{"compound": "GaSbTe2", "space_group": "R-3m", "method": "r2SCAN+rVV10", "field gradient Vzz (Ga) [×10²¹ V/m²]": 0.19, "field gradient's asymmetry (Ga)": 0.00, "quadrupole coupling size (Ga) [MHz]": 0.786, "highest NQR line (Ga) [MHz]": 0.393, "field gradient Vzz (Sb) [×10²¹ V/m²]": 0.86, "field gradient's asymmetry (Sb)": 0.00}